zinc-blende CdTe, (110) slab, 11.7 Å film by PBEsol+D3(BJ) -> CBM depth below vacuum 3.97 eV; vs experiment: CdTe (F-43m): electron affinity = 4.28 eV (p-type)
In2SeS (space group R3m) by PBE+D3(BJ) -> enthalpy of formation -0.54 eV per atom
C11b NbSi2, (001) slab, 16.3 Å film by r2SCAN meta-GGA -> computed Eg 0.00 eV; vs experiment: bulk NbSi2 (phase not stated): band gap = 0 eV (metallic, no gap)
tetragonal Ba2NbTiO6 (space group P4/mmm) by DFT-LDA -> electronic DOS in a window of about ±0.4 eV centered on the Fermi energy 0.210 states/eV per atom